Crystal  Symmetry  System  Theory  Energy relative to the ordered P3 structure [meV atom⁻¹]
GeSi3O8  P321  P321 order with 50% unlike pairs  rigid-ion Morse (force field)  -0.001
ZrTiSi2O8  P321  P321 order with 0% unlike pairs  DFT (r2SCAN)  5.220